Calculated properties

the gas-phase reaction HF → F + H
functional: rev-vdW-DF2//PBE0-D3(BJ)
remark: not checked against measurements
reaction enthalpy ΔrH at T = 298 K: 587.1 kJ/mol

the gas-phase dissociation IrI(CO)3⁺ → IrI(CO)2 + CO⁺
functional: ωB97M-V//ωB97X-D3(BJ)
remark: not checked against measurements
dissociation energy D_0: 7.25 eV

Mg/Si co-substituted wurtzite AlN with cation-site fractions of 8.33% Mg and 8.33% Si, (0001)-oriented film at +3% biaxial strain, single Al40Mg4Si4N48 special quasirandom structure, monodomain
functional: r2SCAN+rVV10
clamped-ion piezoelectric stress constant e33: -0.26 C m⁻²
e33 − e33^(0), with e33^(0) the clamped-ion term: 2.41 C m⁻²
clamped-ion elastic modulus C33: 413 GPa

the gas-phase dissociation SiCpF3 → SiF3 + Cp
functional: ωB97M-V//ωB97X-D3(BJ)
remark: not checked against measurements
bond cleavage energy at 0 K: 3.54 eV

the aqueous cleavage of the Si-N bond of Si(OH)3-NHSiH3 (a cluster model of silicon nitride) by H2O2 (keeping its O-O bond), 3 further explicit waters, etchant at 1 mol/L, associative path
functional: ωB97M-V/SMD//B3LYP-D4
remark: this method missed its lab check; ωB97M-V's Si-N barriers are far below those from measured etch rates
ΔE‡_elec(gas) contribution to ΔG‡ (25 °C): -36.0 kJ/mol
continuum solvation contribution to the Gibbs energy of activation at 25 °C: 51.1 kJ/mol
zero-point vibrational energy (ZPVE) contribution to the Gibbs energy of activation at 25 °C: 14.7 kJ/mol
thermal enthalpy part of the Gibbs energy barrier at 25 °C: -6.6 kJ/mol
activation entropy term −TΔS‡ at 25 °C: 67.3 kJ/mol

the reaction cyclo[CCH(O)CH2CHCHCH]* + O* → cyclo[CCH(O)CHCHCHCH]* + OH* on Ru(10-11)
functional: rev-vdW-DF2
remark: a much lower path may exist
dTS(C-H), breaking bond: 1.39 Å
TS H···O distance (bond formation): 1.19 Å
absolute value of the transition-state imaginary frequency, frozen slab: 1169 cm^-1
net adsorbate charge at the transition state from Bader analysis: -1.60 e
ZPE correction to the forward barrier: -0.15 eV

amorphous HfO2 with 6.7 OH groups/nm², surface Hf atom (bonded to 6 O, and to I of the adsorbate; 3.2 Å below the adsorbate-free surface's top heavy atom) beside reacted HI (split into I (on Hf) and H (on O)), at a coverage of 0.84/nm²
functional: r2SCAN ΔSCF on r2SCAN+rVV10 geometries
remark: its lab check passed, but had no case like this; one small patch, and a learned potential made the glass; other products may be lower; less sure for a transition metal in a compound
Hf 4f7/2 BE shift from the substrate signal: 0.24 eV
initial-state contribution to the Hf 4f7/2 core-level shift relative to the substrate peak: 0.28 eV
Hf 4f7/2 XPS shift due to final-state effects, measured from the substrate's own peak: -0.04 eV

wurtzite-type ZnO containing Si at 4.17% of cation sites and charge-balancing cation vacancies at 4.17% of cation sites, σ = 0, single SQS configuration, Zn44Si2O48
functional: r2SCAN+rVV10
remark: this method missed its lab check
in-plane optical dielectric constant (perpendicular to c): 4.15
ε∞,∥: 4.21

product complex of the gas-phase oxygen transfer RhCl(CO) + N2O → RhOCl(CO) + N2, in the S = 1 spin state
functional: ωB97X-D3(BJ)
summed atomic spin populations Σρ_spin of the reactant 1 fragment: 0.97

O-site vacancy in 2:1 In:Zn amorphous oxide (cation atomic ratio), 168-atom supercell, sample 6
functional: HISS + transition-state theory with r2SCAN prefactors
remark: a learned potential made the glass; not checked against measurements
base-10 logarithm of the defect diffusivity in cm²/s at 100 °C in the +2 charge state: -15.2
base-10 logarithm of the defect diffusivity in cm²/s at 200 °C in the +2 charge state: -12.3
base-10 logarithm of the defect diffusivity in cm²/s at 300 °C in the +2 charge state: -10.4
base-10 logarithm of the defect diffusivity in cm²/s at 400 °C in the +2 charge state: -9.1

NHNH adsorbed on W(110)
functional: RPBE//rev-vdW-DF2
remark: the same calculation in rev-vdW-DF2 missed its lab check
chemisorption or physisorption energy (negative if bound): -2.95 eV
formation energy w.r.t. NH3(g) + H2(g): 0.31 eV

aqueous reaction of H3PO4 with Si(NH2)2(OH)–N(SiH3)2 (a molecular model of silicon nitride) to cleave the Si–N linkage, microsolvated by 3 extra waters, 1 mol/L etchant, associative route
functional: LC-ωPBE-D3(BJ)/SMD//B3LYP-D4
remark: this method missed its lab check
Gibbs free energy change from the separated reactants to the product complex at 25 °C: -28.1 kJ/mol

amorphous Al2O3 with 7.2 OH/nm², reaction C6H5O* + H* → phenol at a full inhibitor layer of phenol (bound by phenol + OH* → C6H5O* + H2O; 3.6 per nm²), supercell area of 1.11 nm²
functional: r2SCAN+rVV10
remark: one patch of a glass that a learned potential made; the slab has a lower form
dTS(H–O) of the bond formed in the reaction: 1.19 Å
O–H separation at the saddle point for the bond that breaks: 1.23 Å
O–Al separation at the saddle point for the bond that breaks: 2.07 Å
TS imaginary frequency (lower bound): 804 cm^-1
ΔZPE‡: -0.11 eV

Ga2O3 in the amorphous state, O atom (bonded to 3 Ga; 3.04 Å from the defect) at interstitial H (charge -1; as a hydroxyl; nearest metals Ga at 2.6 Å, Ga at 2.6 Å, Ga at 2.8 Å, Ga at 2.9 Å and Ga at 3.1 Å)
functional: LAK on r2SCAN geometries
remark: such values missed their lab check; a learned potential made the glass; metals trap two of the electrons, and in HSE06 such forms are almost never as stable as charge +1; includes a lasting rearrangement of the glass; the sign means little, as η is near 1
¹⁷O C_Q: 4.94 MHz

CH3CHCH2 adsorbed on the Hf/N-terminated HfN(100) surface
functional: rev-vdW-DF2
remark: the program warned about an electronic state
shortest adsorbate-to-substrate C–Hf bond distance: 2.30 Å
maximum C-H bond length within the adsorbate: 1.12 Å
maximum C-C bond length within the adsorbate: 1.56 Å

ZnGaInO4 (#10), Zn-on-In antisite (Zn_In), Ga and Zn ordered in rows, charge +1, spin 1, on the In site with 6 O at a mean 2.19 Å, about Cs symmetry, nucleus: In with 6 O at 2.15 to 2.24 Å, 2.24 Å from the atom with the most spin, mean of 2 alike
functional: hybrid DFT (HSE06)
remark: the isotropic part lacks core polarization
A_iso(¹¹⁵In): -29.0 MHz
anisotropic ¹¹⁵In hyperfine interaction constant b (A∥ = a + 2b): -0.62 MHz

gaseous MnOBr2, name: dibromooxomanganese
functional: PBE0-D3(BJ)//ωB97X-D3(BJ)
remark: not checked against measurements
vertical ionisation energy (VIE): 10.37 eV
adiabatic IP (cation undergoes rearrangement): 9.68 eV
electron affinity at the fixed neutral geometry: 2.96 eV
adiabatic electron affinity (EA_a): 3.50 eV
anion VDE: 4.23 eV

clean Cu(111), inhibitor layer of trimethoxy(propyl)silane (bound by Si(nPr)(OMe)3 → SiC6H15O3* + ½ H2), supercell area of 1.48 nm²
functional: rev-vdW-DF2//r2SCAN+rVV10
remark: r2SCAN+rVV10 missed its lab check on layers' densities and losses; this layer may not form
differential adsorption reaction energy per molecule, 0 → 0.7 molecules/nm² (negative = exothermic): 0.07 eV
differential adsorption reaction energy per molecule, 0.7 → 1.3 molecules/nm² (negative = exothermic): 0.09 eV

isolated neutral Si–Pd atom pair, lowest-energy state found, zero impact parameter, as a function of c.m. collision energy
functional: scalar-relativistic LDA
remark: not checked against measurements
distance of closest approach at 1 eV: 1.575 Å
distance of closest approach at 3 eV: 1.522 Å
distance of closest approach at 10 eV: 1.397 Å
distance of closest approach at 30 eV: 1.221 Å
distance of closest approach at 100 eV: 0.991 Å
distance of closest approach at 300 eV: 0.768 Å

[TeCl3(OH)(H2O)] in aqueous solution, distorted square-pyramidal geometry, singlet state
functional: ωB97M-V/SMD//B3LYP-D4 with no outer waters
highest occupied molecular orbital (HOMO) energy: -9.968 eV
LUMO energy (may be a diffuse state): -0.342 eV
Gibbs energy of solvation in a continuum solvent: -94.1 kJ/mol
electric dipole moment: 8.05 D

aqueous conversion of [Ce(C2O4)2(H2O)4]⁻ (dodecahedral, doublet, ligand bound by 4 carboxyl O) to [Ce(C2O4)2(H2O)2]⁻ (trigonal prismatic, doublet, ligand bound by 4 carboxyl O), balanced by liquid water; ligand, in any protonation state: oxalate
functional: PBE0-D3(BJ)/SMD//B3LYP-D4 with no outer waters
remark: not checked against measurements
standard Gibbs energy change at 25 °C: -0.5 kJ/mol

tetragonal (P42/nmc) ZrO2 with Gd on 6.25% of the cation sites and compensating vacancies on 1.56% of the O sites, clamped to the polar phase's (111) plane at +3% biaxial strain, in its own lowest orientation, one quasi-random Zr30Gd2O63 cell
functional: DFT (LDA)
remark: the same calculation in r2SCAN+rVV10 missed its lab check; the tetragonal cell is distorted, and is tetragonal only on average
energy with respect to the monoclinic-phase film: 4.7 meV per formula unit

α-cristobalite SiO2(101) slab with single (Q3) silanols at a coverage of 4.9 nm⁻², O atom (in a molecule with no bond to the surface; bonded to C; one of 2 alike) of intact adsorbed CoCp(CO)2, at a coverage of 0.61/nm²
functional: r2SCAN ΔSCF on r2SCAN+rVV10 geometries
remark: its lab check passed, but had no case like this
O 1s core-level binding energy (CLBE, from the surface's pre-adsorption vacuum level, aligned to one measured peak): 539.42 eV
O 1s BE shift from the substrate signal: 1.45 eV
initial-state contribution to the O 1s core-level shift relative to the substrate peak: 1.98 eV
O 1s XPS shift due to final-state effects, measured from the substrate's own peak: -0.53 eV

AlAs (F-43m), in shear on (111) along [1-10], other stresses relaxed
functional: DFT (r2SCAN)
stiffness of the softest long-wavelength acoustic mode at a shear strain of 31.5%: 4.0 GPa

hexagonal La2O3 (P-3m1), vacancy of La, net spin 1 μB at charge 0 and 0 μB at charge -1, in a metastable form at charge 0
functional: hybrid DFT (HSE06)
remark: the same atoms are lower as another defect; the host also self-traps holes; from an extrapolated curve; such barriers missed their lab check, and real ones can be far lower
classical thermal barrier for hole capture from the 1D configuration-coordinate model, starting charge state -1: 0.04 eV
Eb (Marcus), hole capture, q = -1: 0.05 eV

Ru5Si3 (#55)
functional: r2SCAN+rVV10//rev-vdW-DF2
harmonic formation enthalpy at 298 K: -0.464 eV atom⁻¹

hydroxylated (-111) surface of monoclinic ZrO2 with 4.5 bridging OH groups per nm², surface Zr atom (bonded to 6 O, and to N of the adsorbate; 1.5 Å below the adsorbate-free surface's top heavy atom) beside the adsorbed product of the step O-Zr(NMe2)3* + H2O → O-Zr(NMe2)2(OH)* + HNMe2 (earlier: Zr(NMe2)4 binds at O-H and loses NMe2 as HNMe2), at a coverage of 0.75/nm²
functional: r2SCAN+rVV10
remark: the product may have lower forms
shortest Zr–O bond: 2.08 Å
max. Zr-O bond distance: 2.31 Å
d(Zr–N_ads): 2.43 Å

AlFI(ads) → AlF(ads) + I(ads) on RhAl(110) with mixed Al/Rh termination
functional: rev-vdW-DF2
remark: this method puts whole depositions too far uphill; a pose with a barely broken bond is lower
energy change of the surface reaction, each species adsorbed on its own: -0.63 eV

clean Mo(110), full inhibitor layer of trimethoxy(phenyl)silane (bound by SiPh(OMe)3 → SiC9H13O3* + ½ H2), 1.54 nm² supercell, coverage of 1.3 molecules/nm²
functional: rev-vdW-DF2//r2SCAN+rVV10
remark: r2SCAN+rVV10 missed its lab check on layers' densities and losses
average energy change of the reaction per molecule: -3.73 eV
reaction energy of re-inserting the least stable molecule into the layer: -3.57 eV

bare CoSi2(111) slab whose topmost trilayer is Si–Co–Si, W atom (in F5W; bonded to 5 F, and to Co of the surface) of reacted WF6 (split into F5W (on Co and Si) and F (on Si)), at a coverage of 0.91/nm²
functional: r2SCAN on r2SCAN+rVV10 geometries
remark: other products may be lower
Bader charge on W in the ground state: 2.31 e
Bader charge on W in the core-hole state, including the charge of the hole: 1.92 e
Bader electrons gained by the adsorbate upon core-hole creation (overestimates the charge transfer): 1.24

dissociation of SiH2OH* into SiHOH* and H* on Si-terminated hexagonal MoSi2(10-11)
functional: rev-vdW-DF2
remark: this method missed its lab check; the surface itself rearranges; no saddle was found on the path
proposed-path barrier height above the adsorbed initial state: 0.22 eV

an isolated pair of neutral Na and Ga atoms, lowest electronic state found, relative to the separate atoms
functional: scalar-relativistic r2SCAN
remark: not checked against measurements
interaction potential at an internuclear distance of 1 Å: 54.47 eV
interaction potential at an internuclear distance of 1.1 Å: 34.60 eV
interaction potential at an internuclear distance of 1.2 Å: 22.76 eV
interaction potential at an internuclear distance of 1.3 Å: 15.45 eV
interaction potential at an internuclear distance of 1.4 Å: 10.76 eV
interaction potential at an internuclear distance of 1.5 Å: 7.624 eV